First-principles data

Rh3PtNi2Al6 (P4mm), -1.5% biaxial strain in the (001) plane by PET-OMat-S (machine-learned potential) => strain energy Es 2.993 meV atom⁻¹, average of the two in-plane principal stresses (tension taken as positive) -2.523 GPa
HfSn3O8 (Pmmm), +0.75% shear strain between [100] and [001] by PET-MAD-S 1.6 (machine-learned potential) => strain energy Es 0.176 meV atom⁻¹, shear stress 0.672 GPa
C11b niobium disilicide, +1% biaxial strain in the (001) plane by PET-OMat-S (machine-learned potential) => strain energy Es 3.039 meV atom⁻¹, average of the two in-plane principal stresses (tension taken as positive) 3.220 GPa
ScIn2GaO6 (R3), +1.5% biaxial strain in the (0001) plane by DFT-PBE => strain energy Es 5.257 meV atom⁻¹, average of the two in-plane principal stresses (tension taken as positive) 4.833 GPa